## CdF₈Na₆ (space group Fm3̄m, No. 225)
DFT-r2SCAN results
r2SCAN gap without the coupling: 5.49 eV

## AsAuLa₄S₂ (space group P2/m, No. 10)
r2SCAN+rVV10 results
mean interband ε2 from 800 to 2500 nm: 23

## ordered Cs₀.₅Rb₁.₅KBi (space group P3m1, No. 156)
r2SCAN+rVV10 results
electron density of states mass: 0.13 m_e
effective density of conduction states at 300 K: 1.1e+18 per cm³
distance to the next conduction band: 1.97 eV
hole mass: 3.0 m_e
hole density of states mass: 7.5 m_e
effective density of valence states at 300 K: 5.2e+20 per cm³

## AgMoCl6 (space group R-3)
DFT-HSE06 results
sizes of the largest moments within atomic spheres (Mo): 0.74 μB

## GaLi₅S₄ (space group P2₁/m, No. 11)
DFT-r2SCAN results
distance to the next valence band: 0.11 eV

## F₆GaRb₂W (space group Fm3̄m, No. 225)
r2SCAN+U shifted to the HSE06 gap results
onset of direct absorption at 10 per μm: 4.31 eV
direct absorption at 589 nm: 0.00 per μm
efficiency of an ideal solar cell 0.5 μm thick by direct absorption: 0.9 %

## La₂N₆Sr₃U (space group C2/m, No. 12)
DFT-HSE06 results
calculated band gap: 2.03 eV

## RbAuInCl6 (space group C2)
r2SCAN+rVV10 results
formation energy: -1.27 eV per atom

## Ca2Pd2Bi3 (space group C2/m)
r2SCAN+rVV10 results
permittivity at 633 nm (ε1): -4.1
permittivity at 633 nm (ε2): 18

## Hf₂PdSb₃ (space group P4̄m2, No. 115)
DFT-r2SCAN results
interband ε2 (3 eV): 13
interband ε2 (5 eV): 13

## GaMn₂Ti₅ (space group I4/mmm, No. 139)
DFT-r2SCAN results
interband ε2 (0.5 eV): 39
interband ε2 (0.75 eV): 39
interband ε2 (1 eV): 30
interband ε2 (1.25 eV): 31
interband ε2 (1.5 eV): 35
interband ε2 (2 eV): 25

## Al₅Pd₄Y₂ (space group Fmmm, No. 69)
DFT-r2SCAN results
interband ε2 (0.5 eV): 71
interband ε2 (0.75 eV): 44
interband ε2 (1 eV): 38
interband ε2 (1.25 eV): 28
interband ε2 (1.5 eV): 25
interband ε2 (2 eV): 16

## InMgSr₂ (space group P4/mmm, No. 123)
DFT-r2SCAN results
colour CIELAB (L*): 84
colour CIELAB (a*): -5
colour CIELAB (b*): 1
colour CIELAB (C*): 5

## HoRhSi (space group Pnma)
DFT-r2SCAN results
electrons per atom (filled shells, Ho 5d): 2.2
band centre from the Fermi level (filled shells, Ho 5d): -2.72 eV
electrons per atom (filled shells, Rh 4d): 8.3
band centre from the Fermi level (filled shells, Rh 4d): -3.02 eV
electrons per atom (filled shells, Si 3p): 2.9
band centre from the Fermi level (filled shells, Si 3p): -3.28 eV

## LiNiSnTm (space group F4̄3m, No. 216)
DFT-r2SCAN results
mean Bader basin volume (Li): 3.3 Å³
mean Bader basin volume (Tm): 16.2 Å³
mean Bader basin volume (Ni): 18.9 Å³
mean Bader basin volume (Sn): 28.5 Å³

## CmBr4 (space group P-1)
r2SCAN+rVV10 results
energy above hull: 26 meV/atom
cohesive energy: 3.63 eV/atom
density: 5.76 g/cm³
net moment: 0.00 μB per formula unit
formation energy with spin-orbit coupling: -1.600 eV/atom

## Ni2Rh3 (space group C2/m)
DFT-r2SCAN results
Curie temperature: 452 K
mean field temperature: 615 K
Curie Weiss temperature: 610 K
magnon bandwidth: 763 meV

## Au₂CuSr₂ (space group C2/m, No. 12)
DFT-r2SCAN results
formation energy: -0.61 eV per atom

## GaNi₄Ta (space group C2/m, No. 12)
DFT-r2SCAN results
wavelength (dip in reflectance): 600 nm
reflectance (dip in reflectance): 46 %

## Al₅MgSc₂ (space group Amm2, No. 38)
DFT-r2SCAN results
plasma frequency: 4.46 eV
rms Fermi velocity: 6.51 ×10⁵ m/s
resistivity times mean free path: 17.4 ×10⁻¹⁶ Ω m²
lowest plasma frequency: 4.19 eV
highest plasma frequency: 4.61 eV
resistivity times mean free path along best axis: 14.8 ×10⁻¹⁶ Ω m²

## C₆H₁₆BrN (space group P2₁, No. 4)
r2SCAN+rVV10 results
field gradient Vzz (N): 1.87 ×10²¹ V/m²
field gradient's asymmetry (N): 0.85
quadrupole coupling size (N): 0.926 MHz
highest NQR line (N): 0.892 MHz
field gradient Vzz (Br): -4.75 ×10²¹ V/m²
field gradient's asymmetry (Br): 0.42

## Ba₃NSn (space group Pm3̄m, No. 221)
r2SCAN+rVV10 results
mean Bader basin volume (Ba): 29.5 Å³
mean Bader basin volume (Sn): 58.8 Å³
mean Bader basin volume (N): 19.1 Å³

## AmCaFeNaO₆ (space group F4̄3m, No. 216)
r2SCAN+U results
calculated band gap: 0.35 eV

## C₁₂H₂₈Cs₂MgN₁₂O₂₂ (space group P1̄, No. 2)
r2SCAN+rVV10 results
electron effective mass: 3.60 electron masses

## NaO₄RbRu (space group P2₁/m, No. 11)
r2SCAN shifted to the HSE06 gap results
calculated onset above band gap: 0.05 eV
onset of direct absorption at 10 per μm: 2.83 eV
direct absorption at 589 nm: 0.00 per μm
efficiency of an ideal solar cell 0.5 μm thick by direct absorption: 6.8 %

## AgCs₅Sb₂ (space group R3̄m, No. 166)
r2SCAN with spin–orbit coupling results
valence spin splitting: 0.00 meV
valence spin splitting coefficient α: 0.00 eV Å
conduction spin splitting: 0.00 meV
conduction spin splitting coefficient α: 0.00 eV Å

## Ir₄La₃Zn₄ (space group Immm, No. 71)
DFT-r2SCAN results
calculated band gap: 0.00 eV

## Ge₅La₂ (space group Cmmm, No. 65)
DFT-r2SCAN results
nearest neighbours (Ge–Ge): 2.53 Å
nearest neighbours (La–Ge): 3.14 Å

## AgCoPSr (space group P4/nmm, No. 129)
r2SCAN with spin–orbit coupling results
magnetic anisotropy constant: -0.25 MJ/m³
magnetic anisotropy energy: -0.13 meV per magnetic atom

## CuGaTe2 (space group P3m1)
r2SCAN+rVV10 results
states at Fermi level with spin-orbit coupling: 0.18 per eV per atom

## Zr3Ta3N (space group Fd-3m)
DFT-r2SCAN results
elastic constant (C11): 253 GPa
elastic constant (C12): 114 GPa
elastic constant (C44): 48.2 GPa

## CrF₃ (space group R3̄, No. 148)
DFT-HSE06 results
calculated least direct gap: 5.43 eV